Computed values

compound & functional & result \\
\hline
rhombohedral NaErS2(10-14)/cubic ZnS(110) stack & r²SCAN+rVV10 & separation work 0.708 J m-2; minimum interfacial distance 2.43 Å; potential step due to the interface dipole -1.45 eV \\
Fm-3m Al(100) on I4/mmm Sr2TiO4(001) & r²SCAN+rVV10 & minimum interfacial distance 1.82 Å; potential step due to the interface dipole 3.00 eV \\